Computed values

At the DFT (LDA) level, a (110) slab of chalcopyrite NaPN2 in I-42d (8.8 Å thick) (remark: doubtful: it includes the strain energy of another functional's geometry) shows a surface energy of 1.8 J/m2.
According to DFT-PBE, a (11-20) slab of w-BN in P6_3mc (7.7 Å thick) has a surface energy of 2.2 J/m2.
According to DFT-PBE, a (001) slab of beta-RuP4 in P-1 (11.7 Å thick) has a surface energy of 1.4 J/m2.
At the r²SCAN+rVV10 level, a (010) slab of ordered NiGe0.5Si0.5 in Pmc2_1 (11.2 Å thick) shows a surface energy of 2.5 J/m2.
At the PET-OMat-S (machine-learned potential) level, the (100) surface of Au2Cu5 in C2/m (13.1 Å film) shows a surface energy of 1.2 J/m2.
At the DFT-PBE level, the (001) surface of orthorhombic Ag2SO4 in Fddd (15.3 Å film) shows a surface energy of 0.3 J/m2.
According to rigid-ion Morse (force field), a (010) slab of monoclinic ZrO2 (10.5 Å thick) has a surface energy of 3.9 J/m2. Measurements on ZrO2 (monoclinic, P21/c) find a mean surface energy of 2.9 J/m² (surface enthalpy, hydrated surface, averaged over facets, calorimetry on nanoparticles).
At the DFT-PBE level, the (11-20) surface of TlBi2 in P6/mmm (11.5 Å film) shows a surface energy of 0.2 J/m2.